{"formula": "intermetallic TiCo7", "sg": "P-6m2, no. 187", "xc": "PBEsol+SOC", "remark": "doubtful", "density of electronic states g(E) within roughly 0.2 eV on either side of the Fermi level [states/eV per atom]": 1.137, "maximum atom-resolved spin moment [μB]": 1.497, "largest single-atom μ_orb (magnitude) [μB]": 0.073}